With LAK on r²SCAN geometries, we obtain for a Zn atom (neighbours O at 1.94, 1.97 and 1.98 Å; H at 1.62 Å; nearest metal Ga at 2.91 Å; 1.62 Å from the defect) at interstitial H (charge -1; as H on metal; nearest metals Zn at 1.6 Å, Ga at 1.7 Å, Zn at 3.0 Å, Zn at 3.2 Å and Ga at 3.3 Å) in amorphous InGaZnO4 (remark: such values missed their lab check; a learned potential made the glass; usually not the lowest form at this charge) an electric quadrupole interaction constant C_Q(⁶⁷Zn) of -13.5 MHz and an EFG asymmetry parameter η of 0.82.